Calculated properties

At the PBEsol level, an α-In2Se3-type monolayer of In2Se3 at the transition state of uniform reversal with its dipole like the polar form's (the polar form is taken with its fourfold metal below and sixfold above, in an applied vertical field D/ε0, positive upward, atoms held fixed) (remark: not checked against measurements) shows a relative energy with respect to the polar structure at 2 V/nm of 35.64 meV per 5-atom cell.